rutile-structured TiO2 with Sc-for-Ti and Cl-for-O substitutions (1 and 1, respectively, per 16-f.u. supercell), lowest arrangement found, stress-free, space group Cm; r²SCAN+rVV10 (remark: not checked against measurements; the rutile cell can't hold a distortion that may lower it); mean distance between titanium and its coordinating neighbours: 1.942 Å; shortest Ti–X bond (X = any bonded atom): 1.782 Å; Ti-site ECoN: 5.5; largest Ti displacement magnitude u_max from ideal positions: 0.42 Å; mean distance between scandium and its coordinating neighbours: 2.085 Å; shortest Sc–X bond (X = any bonded atom): 2.056 Å
amorphous In-Ga oxide (In:Ga = 1:2), O atom (bonded to 3 Ga; 2.44 Å from the defect) at an O vacancy with one H 4.3 Å away (charge +1; as H on metal; the missing O was bonded to 1 In and 2 Ga; the metals nearest to the vacant site are Ga at 1.9 Å, In at 2.0 Å, Ga at 2.3 Å, In at 2.9 Å and Ga at 3.5 Å); HSE06 on r²SCAN geometries (remark: such values missed their lab check; a learned potential made the glass); NQCC C_Q for ¹⁷O: 3.71 MHz